formula & space group & theory & stiffness coefficient c$_{44}$ [GPa] & stiffness coefficient c$_{55}$ [GPa] & stiffness coefficient c$_{66}$ [GPa] \\
\hline
Li$_4$Zn(NH$_2$)$_6$ & C222$_1$ & r2SCAN & 16.8 & 13.6 & 15.8 \\